Computed values

## Fe2Al (space group I4/mcm)
HSE06 results
calculated band gap: 0.00 eV

## TiPdIrAu (space group I-4m2)
HSE06 results
calculated band gap: 0.00 eV

## CaCu2SiS4 (space group I-42m)
PBE0 results
calculated band gap: 3.75 eV

## Zr8Pd (space group I4/mmm)
LDA results
calculated band gap: 0.00 eV

## Li3MoO3F3 (space group R3), at 4.5 gigapascals
DD-r²SCANH results
calculated band gap: 7.55 eV

## wurtzite beryllium selenide
WC results
calculated band gap: 3.11 eV
observed: BeSe (adamantine, F-43m): band gap 4.3 eV (300 K)

## Hf2ZrTi3N6 (space group C2/m), at 12 gigapascals
HSEsol+SOC results
calculated band gap: 0.00 eV

## Mg2CdO3 (space group P-3m1), under biaxial strain of -1.6% in the (10-10) plane
revM11 results
calculated band gap: 9.58 eV